Computed values

PBEsol predicts that the Baᵢ⁰ defect in cubic Ba₂ScZrO₆ (barium scandium zirconium oxide) (Fm3̄m, cubic) (supercell of 30 atoms) has a density of states within about 0.4 eV of the Fermi level of 0.583 states/eV per atom.

AM05 predicts that the V(Nb)⁰ defect (17-fold site) in hexagonal Nb₅BGe₃ (P6₃/mcm, hexagonal) (36 atoms per supercell, pure elements as reference) (remark: doubtful: it includes the strain energy of another functional's geometry) has a formation energy of 3.06 eV.

HSE06 predicts that monoclinic Li₂Ga₂SeS₃ (C2, monoclinic) has an onset of strong absorption (10 per μm) of 4.583 eV, a reflectance at 589 nm of 14.63 %, a refractive index at 589 nm of 2.239, an extinction coefficient at 589 nm of 0.000, a refractive index at 193 nm of 2.870 and an extinction coefficient at 193 nm of 1.199.

PBEsol gives orthorhombic BiVO₄ (bismuth vanadium oxide) (Pbcn, orthorhombic) a formation energy of -1.96 eV/atom.